Calculated properties

Ge2 Pd7 Sc1 (100) surface in I4/mmm, film 6.0 angstroms in thickness by DFT (PBEsol) → surface energy γ 1.62 J/m2
Fe1 Ru1 Sn1 Zr1 (110) surface in F$\bar{4}$3m, film 6.7 angstroms in thickness by MACE-MPA-0 (machine-learned potential) → surface energy γ 1.56 J/m2
Mg1 Se3 Zn2 (100) surface in I$\bar{4}$m2, film 6.1 angstroms in thickness by PBEsol+D3 (remark: doubtful: it includes the strain energy of another functional's geometry) → surface energy γ 0.70 J/m2
VNi3 in P63/mmc, (0001) surface, 8.2 Å film by MACE-MPA-0 (machine-learned potential) → surface energy γ 2.33 J/m2
BeHgZn2S4 in R3m, (11-20) surface, 3.8 Å film by MACE-MPA-0 (machine-learned potential) → surface energy γ 0.20 J/m2
In1 S4 Sc8 (101) surface in I4/m, film 6.9 angstroms in thickness by HSE06 hybrid DFT (remark: doubtful: it includes the strain energy of another functional's geometry) → surface energy γ 1.27 J/m2
IrGaAl4 in I41/amd, (010) surface, 4.2 Å film by DFT (PBEsol) → surface energy γ 1.39 J/m2
Co1 Ir1 Mo2 (110) surface in P4/mmm, film 5.7 angstroms in thickness by PET-OMat-S (machine-learned potential) → surface energy γ 2.90 J/m2
Cd2 Ge2 Sr1 (100) surface in I4/mmm, film 6.7 angstroms in thickness by PET-OMAD-S (machine-learned potential) → surface energy γ 0.75 J/m2
Cd2 Hg1 S3 (11$\bar{2}$0) surface in P3m1, film 4.1 angstroms in thickness by r2SCAN meta-GGA → surface energy γ 0.32 J/m2
Sr3Au4Cu2 in C2/m, (001) surface, 8.4 Å film by r2SCAN+D3(BJ)-ATM+SOC → surface energy γ 0.78 J/m2
Ca1 Pb1 (110) surface in P4/mmm, film 10.1 angstroms in thickness by DFT-LDA (remark: doubtful: it includes the strain energy of another functional's geometry) → surface energy γ 0.61 J/m2
TiNiSi-type MnCoGe (001) surface, film 7.0 angstroms in thickness by r2SCAN meta-GGA (remark: doubtful) → surface energy γ 2.06 J/m2
ZrInTe in I4/mmm, (100) surface, 6.0 Å film by r2SCAN+SOC (remark: doubtful: it includes the strain energy of another functional's geometry) → surface energy γ 1.03 J/m2
Sr2AgGa in Amm2, (010) surface, 9.1 Å film by HSE06 hybrid DFT (remark: doubtful: it includes the strain energy of another functional's geometry) → surface energy γ 0.58 J/m2
Ca1 Ga2 Sr1 (010) surface in Amm2, film 6.2 angstroms in thickness by DFT-LDA (remark: doubtful: it includes the strain energy of another functional's geometry) → surface energy γ 0.85 J/m2